Simulation summary

crystal & method & remark & result \\
\hline
TaMoN(001) (P4/nmm)/CdS(11-20) (P6_3mc) interface & r2SCAN+rVV10 with HSE06 band edges & this method failed a lab check: a barrier's change between two metals on one substrate & φBn 0.285 eV; φBp 1.91 eV \\
Ni(100) (Fm-3m)/ScAlO3(100) (Pnma) interface & r2SCAN+rVV10 with HSE06 band edges & this method failed a lab check: a barrier's change between two metals on one substrate & φBn 2.40 eV; φBp 4.14 eV \\
Nb(100) (Im-3m)/KLaO2(10-14) (R-3m) interface & r2SCAN+rVV10 with HSE06 band edges & this method failed a lab check: a barrier's change between two metals on one substrate & φBn 0.987 eV; φBp 4.14 eV \\
Fm-3m Pt(111) on Pmn21 Cu3AsS4(010) & r2SCAN+rVV10 with HSE06 band edges & this method failed a lab check: a barrier's change between two metals on one substrate & φBn 0.360 eV; φBp 0.609 eV \\
monolayer ZrSe3 on W(110) & r2SCAN+rVV10 with HSE06 band edges & the sheet didn't stay whole; this method failed a lab check: a barrier's change between two contacts, against spectra & φBn 0.109 eV; φBp 1.11 eV \\
TaSi2(10-10) (P6_422)/Cu2SiSe3(010) (Cc) interface & r2SCAN+rVV10 with HSE06 band edges & this method failed a lab check: a barrier's change between two metals on one substrate & φBn 0.836 eV; φBp 0.577 eV \\
Mo(110)–SrF2(111) interface & r2SCAN+rVV10 with HSE06 band edges & - & φBn 2.70 eV \\
P-6m2 WC(10-10) on Pm-3m Ca3PN(100), fit 2 & r2SCAN+rVV10 with HSE06 band edges & this method failed a lab check: a barrier's change between two metals on one substrate & φBn 0.855 eV; φBp 0.764 eV \\
Hf5Te4(110) (I4/m)/Te(10-10) (P3_121) interface & r2SCAN+rVV10 with HSE06 band edges & this method failed a lab check: a barrier's change between two metals on one substrate & φBn 0.468 eV; φBp -0.0564 eV \\
monolayer TiS3/Bi(0001) interface & r2SCAN+rVV10 with HSE06 band edges & this method failed a lab check: a barrier's change between two contacts, against spectra & φBn 0.286 eV; φBp 0.829 eV \\
P63/mmc Ti(10-11) on R-3m CdCN2(01-12) & r2SCAN+rVV10 with HSE06 band edges & this method failed a lab check: a barrier's change between two metals on one substrate & φBn 1.37 eV; φBp 2.23 eV \\
TmIn3(100) (Pm-3m)/GeTe(100) (Fm-3m) interface & r2SCAN+rVV10 with HSE06 band edges & this method failed a lab check: a barrier's change between two metals on one substrate; 4f levels left out & φBn 0.178 eV; φBp 0.104 eV \\
TiN(001)–LaAlO3(10−10) interface & r2SCAN+rVV10 with HSE06 band edges & - & φBn 0.959 eV \\
Rh(001) on BeO(11−20) (wurtzite structure) & r2SCAN+rVV10 with HSE06 band edges & - & φBn 5.48 eV \\
CuAl(001) (C2/m)/KMgF3(100) (Pm-3m) interface & r2SCAN+rVV10 with HSE06 band edges & this method failed a lab check: a barrier's change between two metals on one substrate & φBn 3.66 eV; φBp 6.14 eV \\
Pt(111)–WO3(−101) interface & r2SCAN+rVV10 with HSE06 band edges & - & φBn 0.105 eV \\